formula, symmetry, case, theory, result
Na2AuBi, Cmcm, "temperature: 600, bands: hse06, carriers: electrons, doping: 19", "AMSET without the carriers' screening of phonons (r2SCAN's bands fitted to HSE06's, with spin-orbit coupling)", electron mobility at 600 K (AMSET) 131 cm2/V·s; second-best-axis μn at 600 K computed with AMSET 61 cm2/V·s; polar optical phonon (POP) fraction of intrinsic electron scattering at 600 K 91 %; polar optical phonon scattering rate of electrons in the pure crystal at 600 K 58.0 per ps; AMSET carrier mobility at an n-type doping level of 10¹⁹ cm⁻³ and T = 600 K 116 cm2/V·s; electrical conductivity at an electron concentration of 10¹⁹ cm⁻³ and 600 K (AMSET) 188 S/cm
LaNb3S6, P6322, -, HSE06, computed smallest valence-to-conduction band separation at the same k-point 1.49 eV